{"compound": "InGaZnO4 (amorphous, low density, 4.75 g/cm³)", "system": "In atom (bonded to 5 O at 2.05 to 2.27 Å), melt-quench model no. 3, without defects", "method": "LAK on r²SCAN geometries", "remark": "such values missed their lab check, which had only other elements; a learned potential made the glass", "C_Q (e²qQ/h) of ¹¹⁵In [MHz]": -173}
{"compound": "a-InGaZnO (In:Ga:Zn = 3:2:1)", "system": "In atom (bonded to 6 O at 2.06 to 2.41 Å) (the higher in coupling of 2 such), melt-quench model no. 2, without defects", "method": "r²SCAN", "remark": "such values missed their lab check, which had only other elements; a learned potential made the glass", "C_Q (e²qQ/h) of ¹¹⁵In [MHz]": 268, "asymmetry parameter η of the electric field gradient tensor": 0.78}
{"compound": "a-InGaZnO (In:Ga:Zn = 3:1:2)", "system": "In atom (bonded to 5 O at 2.07 to 2.16 Å), melt-quench model no. 2, without defects", "method": "r²SCAN", "remark": "such values missed their lab check, which had only other elements; a learned potential made the glass", "C_Q (e²qQ/h) of ¹¹⁵In [MHz]": -168, "asymmetry parameter η of the electric field gradient tensor": 0.76}
{"compound": "a-InGaZnO (In:Ga:Zn = 4:2:3)", "system": "In atom (neighbours O at 2.16, 2.17, 2.20, 2.25 and 2.26 Å; H at 1.86 Å; nearest metal In at 3.16 Å; 1.86 Å from the defect) at interstitial H (charge -1; as H on metal; nearest metals In at 1.9 Å, In at 2.1 Å, In at 3.0 Å, Zn at 3.3 Å and Ga at 3.6 Å)", "method": "r²SCAN", "remark": "such values missed their lab check, which had only other elements; a learned potential made the glass; usually not the lowest form at this charge; the sign means little, as η is near 1", "C_Q (e²qQ/h) of ¹¹⁵In [MHz]": 86, "asymmetry parameter η of the electric field gradient tensor": 0.92}
{"compound": "amorphous In-Ga-Zn oxide (In:Ga:Zn = 10:1:1)", "system": "In atom (bonded to 6 O; 3.89 Å from the defect) at an O vacancy (charge +2; the missing O was bonded to 2 In and 1 Zn; nearest metals In at 2.1 Å, Zn at 2.2 Å, In at 2.6 Å, In at 3.3 Å and In at 3.4 Å)", "method": "LAK on r²SCAN geometries", "remark": "such values missed their lab check, which had only other elements; a learned potential made the glass", "C_Q (e²qQ/h) of ¹¹⁵In [MHz]": 225}
{"compound": "amorphous In2O3", "system": "In atom (neighbours O at 2.13, 2.13, 2.13, 2.15 and 2.21 Å; nearest metal In at 3.16 Å; 2.47 Å from the defect) at an O vacancy (charge +2; the missing O was bonded to 3 In; nearest metals In at 2.5 Å, In at 2.9 Å, In at 3.2 Å, In at 3.6 Å and In at 3.8 Å)", "method": "HSE06 on r²SCAN geometries", "remark": "such values missed their lab check, which had only other elements; a learned potential made the glass; includes a lasting rearrangement of the glass", "C_Q (e²qQ/h) of ¹¹⁵In [MHz]": 299, "asymmetry parameter η of the electric field gradient tensor": 0.36}
{"compound": "amorphous In-Ga-Zn oxide (In:Ga:Zn = 4:1:1)", "system": "In atom (bonded to 5 O; 3.82 Å from the defect) at an O vacancy (charge 0; the missing O was bonded to 4 In; nearest metals In at 1.7 Å, In at 1.9 Å, In at 2.4 Å, In at 2.7 Å and In at 3.5 Å)", "method": "HSE06 on r²SCAN geometries", "remark": "such values missed their lab check, which had only other elements; a learned potential made the glass", "C_Q (e²qQ/h) of ¹¹⁵In [MHz]": -126}
{"compound": "amorphous In-Ga oxide (In:Ga = 1:1)", "system": "In atom (bonded to 5 O; to 6 O without the defect; 3.55 Å from the defect) at interstitial H (charge -1; as H on metal; nearest metals In at 1.8 Å, Ga at 2.7 Å, In at 2.8 Å, Ga at 2.9 Å and Ga at 3.1 Å)", "method": "LAK on r²SCAN geometries", "remark": "such values missed their lab check, which had only other elements; a learned potential made the glass; usually not the lowest form at this charge", "C_Q (e²qQ/h) of ¹¹⁵In [MHz]": -318}
{"compound": "amorphous In-Zn mixed oxide with a molar In-to-Zn ratio of 1:1", "system": "In atom (with a share of the trapped electrons; neighbours O at 2.09, 2.15, 2.38 and 2.54 Å; nearest metal Zn at 2.61 Å; 3.06 Å from the defect) at interstitial H (charge -1; as a hydroxyl; nearest metals In at 2.7 Å, In at 2.7 Å, In at 2.9 Å, In at 3.1 Å and Zn at 3.1 Å)", "method": "r²SCAN", "remark": "such values missed their lab check, which had only other elements; a learned potential made the glass; it may ionize in a larger cell; metals trap two of the electrons, and in HSE06 such forms are almost never as stable as charge +1; includes a lasting rearrangement of the glass", "C_Q (e²qQ/h) of ¹¹⁵In [MHz]": -386, "asymmetry parameter η of the electric field gradient tensor": 0.88}
{"compound": "amorphous In-Ga-Zn oxide (In:Ga:Zn = 5:1:6)", "system": "In atom (bonded to 5 O; 3.11 Å from the defect) at an O vacancy holding two H (charge 0; as two H on metals; the missing O was bonded to 1 In and 3 Zn; nearest metals Zn at 1.9 Å, Zn at 1.9 Å, In at 2.1 Å, Zn at 2.2 Å and In at 3.6 Å)", "method": "HSE06 on r²SCAN geometries", "remark": "such values missed their lab check, which had only other elements; a learned potential made the glass", "C_Q (e²qQ/h) of ¹¹⁵In [MHz]": 342}
{"compound": "a-InGaZnO (In:Ga:Zn = 2:1:3)", "system": "In atom (with a share of the trapped electrons; neighbours O at 2.08, 2.09, 2.34 and 2.46 Å; nearest metal Ga at 2.62 Å; 2.65 Å from the defect) at interstitial H (charge -1; as a hydroxyl; nearest metals Zn at 2.4 Å, Zn at 2.5 Å, In at 2.6 Å, In at 2.6 Å and In at 2.7 Å)", "method": "LAK on r²SCAN geometries", "remark": "such values missed their lab check, which had only other elements; a learned potential made the glass; metals trap two of the electrons, and in HSE06 such forms are almost never as stable as charge +1; includes a lasting rearrangement of the glass; the sign means little, as η is near 1", "C_Q (e²qQ/h) of ¹¹⁵In [MHz]": 288, "asymmetry parameter η of the electric field gradient tensor": 0.93}
{"compound": "a-InGaZnO (In:Ga:Zn = 1:2:1)", "system": "In atom (bonded to 6 O; 3.66 Å from the defect) at an O vacancy (charge 0; the missing O was bonded to 1 Ga and 3 Zn; nearest metals Zn at 1.5 Å, Zn at 1.6 Å, Zn at 1.6 Å, Ga at 2.7 Å and In at 3.5 Å)", "method": "LAK on r²SCAN geometries", "remark": "such values missed their lab check, which had only other elements; a learned potential made the glass", "C_Q (e²qQ/h) of ¹¹⁵In [MHz]": -202}
{"compound": "amorphous In-Ga-Zn oxide (In:Ga:Zn = 5:1:3)", "system": "In atom (bonded to 5 O; to 6 O without the defect; 2.83 Å from the defect) at interstitial H (charge -1; as a hydroxyl; nearest metals Zn at 2.7 Å, In at 2.8 Å, In at 2.8 Å, In at 2.8 Å and Zn at 2.9 Å)", "method": "r²SCAN", "remark": "such values missed their lab check, which had only other elements; a learned potential made the glass; it may ionize in a larger cell; metals trap two of the electrons, and in HSE06 such forms are almost never as stable as charge +1; includes a lasting rearrangement of the glass", "C_Q (e²qQ/h) of ¹¹⁵In [MHz]": 188, "asymmetry parameter η of the electric field gradient tensor": 0.60}
{"compound": "amorphous In-Ga-Zn oxide (In:Ga:Zn = 2:1:1)", "system": "In atom (bonded to 6 O; 3.75 Å from the defect) at interstitial H (charge -1; as H on metal; nearest metals Ga at 1.5 Å, In at 2.3 Å, In at 2.9 Å, In at 3.1 Å and In at 3.3 Å)", "method": "LAK on r²SCAN geometries", "remark": "such values missed their lab check, which had only other elements; a learned potential made the glass; usually not the lowest form at this charge; includes a lasting rearrangement of the glass", "C_Q (e²qQ/h) of ¹¹⁵In [MHz]": 189}
{"compound": "amorphous In-Ga mixed oxide with a molar In-to-Ga ratio of 2:1", "system": "In atom (with a share of the trapped electrons; neighbours O at 2.05, 2.25 and 2.35 Å; H at 2.23 Å; nearest metal In at 2.91 Å; 1.71 Å from the defect) at an O vacancy holding one H (charge -1; as H on metal; the missing O was bonded to 3 In and 1 Ga; nearest metals In at 1.7 Å, Ga at 2.2 Å, In at 2.2 Å, Ga at 2.5 Å and Ga at 3.5 Å)", "method": "LAK on r²SCAN geometries", "remark": "such values missed their lab check, which had only other elements; a learned potential made the glass; metals trap two of the electrons, and in HSE06 such forms are almost never as stable as charge +1", "C_Q (e²qQ/h) of ¹¹⁵In [MHz]": -446, "asymmetry parameter η of the electric field gradient tensor": 0.74}
{"compound": "amorphous In-Ga mixed oxide with a molar In-to-Ga ratio of 3:1", "system": "In atom (bonded to 6 O at 2.13 to 2.22 Å), melt-quench model no. 4, without defects", "method": "HSE06 on r²SCAN geometries", "remark": "such values missed their lab check, which had only other elements; a learned potential made the glass", "C_Q (e²qQ/h) of ¹¹⁵In [MHz]": 77}